r²SCAN+rVV10 gives amorphous silicon strontium oxynitride (Si0.93Sr0.07O0.477N0.969) (remark: a learned potential made the glass; this method failed its lab check; its conductivities tend to be low) a Allen-Feldman thermal conductivity (100 K) of 0.425 W/(m K), a Allen-Feldman thermal conductivity (150 K) of 0.683 W/(m K), a Allen-Feldman thermal conductivity (200 K) of 0.880 W/(m K), a Allen-Feldman thermal conductivity (250 K) of 1.03 W/(m K), a Allen-Feldman thermal conductivity (400 K) of 1.29 W/(m K) and a Allen-Feldman thermal conductivity (500 K) of 1.39 W/(m K).
r²SCAN+rVV10 gives amorphous Hf69Sc31 oxynitride with 23% N (remark: a learned potential made the glass; this method failed its lab check; its conductivities tend to be low) a Allen-Feldman thermal conductivity (600 K) of 0.985 W/(m K).
r²SCAN+rVV10 predicts that a-Zr0.6Ta0.23Ge0.17O2.12 (remark: a learned potential made the glass; this method failed its lab check; its conductivities tend to be low) has a Allen-Feldman thermal conductivity (100 K) of 0.423 W/(m K), a Allen-Feldman thermal conductivity (150 K) of 0.593 W/(m K), a Allen-Feldman thermal conductivity (200 K) of 0.715 W/(m K), a Allen-Feldman thermal conductivity (250 K) of 0.803 W/(m K), a Allen-Feldman thermal conductivity (400 K) of 0.948 W/(m K) and a Allen-Feldman thermal conductivity (500 K) of 0.994 W/(m K).
r²SCAN+rVV10 predicts that a-SiB2N3H4 (density 2.261 g/cm³) (remark: a learned potential made the glass; this method failed its lab check; its conductivities tend to be low) has a Allen-Feldman thermal conductivity (100 K) of 0.381 W/(m K), a Allen-Feldman thermal conductivity (150 K) of 0.582 W/(m K), a Allen-Feldman thermal conductivity (200 K) of 0.744 W/(m K), a Allen-Feldman thermal conductivity (250 K) of 0.876 W/(m K), a Allen-Feldman thermal conductivity (400 K) of 1.14 W/(m K) and a Allen-Feldman thermal conductivity (500 K) of 1.25 W/(m K).
r²SCAN+rVV10 gives a-As0.42Se0.35Te0.23 (remark: a learned potential made the glass; this method failed its lab check; its conductivities tend to be low) a Allen-Feldman thermal conductivity (600 K) of 0.143 W/(m K).
r²SCAN+rVV10 predicts that a-Si0.51Al0.27Ca0.22O1.65 (remark: a learned potential made the glass; this method failed its lab check; its conductivities tend to be low) has a Allen-Feldman thermal conductivity (600 K) of 1.13 W/(m K).
r²SCAN+rVV10 predicts that amorphous zirconium silicon lanthanum oxynitride (Zr0.55Si0.37La0.08O1.401N0.372) (remark: a learned potential made the glass; this method failed its lab check; its conductivities tend to be low) has a Allen-Feldman thermal conductivity (100 K) of 0.410 W/(m K), a Allen-Feldman thermal conductivity (150 K) of 0.578 W/(m K), a Allen-Feldman thermal conductivity (200 K) of 0.698 W/(m K), a Allen-Feldman thermal conductivity (250 K) of 0.784 W/(m K), a Allen-Feldman thermal conductivity (400 K) of 0.926 W/(m K) and a Allen-Feldman thermal conductivity (500 K) of 0.972 W/(m K).
r²SCAN+rVV10 predicts that amorphous Sb27Ga17Te50Se6 (remark: a learned potential made the glass; this method failed its lab check; its conductivities tend to be low) has a Allen-Feldman thermal conductivity (100 K) of 0.139 W/(m K), a Allen-Feldman thermal conductivity (150 K) of 0.145 W/(m K), a Allen-Feldman thermal conductivity (200 K) of 0.147 W/(m K), a Allen-Feldman thermal conductivity (250 K) of 0.148 W/(m K), a Allen-Feldman thermal conductivity (400 K) of 0.149 W/(m K) and a Allen-Feldman thermal conductivity (500 K) of 0.149 W/(m K).